Within ωB97M-V/SMD//B3LYP-D4, the aqueous-phase reaction between SiHF₂(SiH₃) and NH₂OH forming SiF₂(ONH₂)(SiH₃) and H₂ (in pure water, 1 M undissociated molecules, continuum solvation only) (remark: checked against only a few measurements) is found to have a G(products) − G(reactants) at 25 °C of -79.2 kJ mol⁻¹ and a ΔE_rxn (electronic) of -78.2 kJ mol⁻¹.
Within ωB97M-V/C-PCM//B3LYP-D4, the aqueous reaction SiF3(CH2SiH3) + NH2OH → SiH3(CH3) + SiF3(ONH2) (undissociated molecules at 1 mol/L in pure water, no explicit solvent) (remark: checked against only a few measurements) is found to have a G(products) − G(reactants) at 25 °C of -68.4 kJ mol⁻¹.